r2SCAN+rVV10 gives MgGe5O6 (P4mm) (at 3 GPa) a harmonic mean of the directional hole effective masses of 1.175 m_e.
TASK predicts that LaClAt2 (R3m) (+3% biaxial strain in the (0001) plane) has a harmonic mean of the directional hole effective masses of 0.654 m_e.
r2SCAN+D3(BJ) predicts that C7H7NO2Se4 (P21/c) has a harmonic mean of the directional hole effective masses of 2.628 m_e.
r2SCAN predicts that CoIn2S4 (I-4) has a harmonic mean of the directional hole effective masses of 1.157 m_e and a largest single-site spin moment (m_max) of 2.353 Bohr magnetons.
HSE06 predicts that Ag3SnF7 (R3m) (remark: doubtful) has a harmonic mean of the directional hole effective masses of 3.760 m_e.
rev-vdW-DF2 predicts that ZrMo2O8 (C2/m) (+1.6% uniaxial strain along [001], other dimensions held) has a harmonic mean of the directional hole effective masses of 2.447 m_e, a strain energy per atom of -0.131 meV atom⁻¹ and a σ_uniaxial (tensile > 0) of 0.217 GPa.
LAK predicts that Al6AsP5 (Cm) (+2% uniaxial strain along [001], other dimensions held) has a harmonic mean of the directional hole effective masses of 0.375 m_e.
HSE06+D3 gives CSe2 (P42/mnm) (at 2 GPa) (remark: doubtful) a harmonic mean of the directional hole effective masses of 0.610 m_e.